{"formula": "α-Al2O3", "sg": "R-3c", "case": "interstitial Mo, charge +2, spin 1, about S6 symmetry, nucleus: Al with 6 O at 1.79 to 2.13 Å, 2.3 Å from the atom with the most spin, mean of 2 alike", "xc": "DD-PBE0 on HSE06 geometries", "quadrupole coupling eQVzz/h of ²⁷Al [MHz]": -7.01, "net spin on the atom (in its Voronoi cell) [electrons]": -0.001}